Calculated properties

With r2SCAN, we obtain for Sr₅Sn₃ (I4/mcm, #140) an elastic shear modulus of 21 GPa and a modulus of elasticity in tension of 50 GPa.

Calculations on the Sc₄RuCl₆(110) surface (Pbam, #55) with r²SCAN+rVV10 yield a surface formation energy of 0.21 J m-2.

Calculations on B5C3N4 (R-3m) with r2SCAN yield an average volume per atom of 9.6 Å^3/atom.

With r2SCAN, we obtain for the HfTaC₂(001) surface (P4/mmm, #123) a surface formation energy of 1.85 J m-2.

Calculations on two-layer pseudowollastonite (CaSiO₃) with HSE06 yield a computed minimum direct energy gap of 6.62 eV.

Calculations on V₃Ni₉Cu₃Zn (P2₁/m, #11) with r2SCAN yield an E_f of -0.16 eV per atom.

With r2SCAN, we obtain for the LuZrCo₂Si₂(100) surface (P2₁/m, #11) a surface formation energy of 1.97 J m-2.

With r2SCAN, we obtain for barite (BaSO₄) a mass density of 4.45 g cm⁻³, an E_hull (compound itself excluded from the hull) of -156 meV/atom and a cohesion energy of 5.15 eV per atom. When BaSO4 (Pnma) is measured, the density is 4.5 g/cm³ (rhombic) and the cohesive energy is 2929 kJ/mol (298 K, standard enthalpy of atomisation).

With r2SCAN, we obtain for Mg₄Mn₄Fe₃H₂₂ (P-43m, #215) an E_f of -0.12 eV per atom.

Calculations on the (110) surface of TlMg12Zn3Se16 (I-43m) with r2SCAN yield an ionization potential of 5.47 eV.

With r²SCANh, we obtain for SrCu2SiSe4 (P21212) a computed E_g of 1.96 eV.

With r²SCAN+rVV10, we obtain for the (031) surface of BiIn2O2F5 (Pnma) a surface formation energy of 0.84 J m-2.